SrGdCoO4 (I4mm) / r2SCAN+U / maximum on-site magnetic moment: 6.86 μB / magnetic polarization J: 0.00 T / magnetic energy difference ΔE = E_other − EFM (lowest-energy other order): -40 meV per magnetic atom
Pa2VS5 (C2/c) / DFT (r2SCAN) / maximum on-site magnetic moment: 2.19 μB / magnetic polarization J: 0.00 T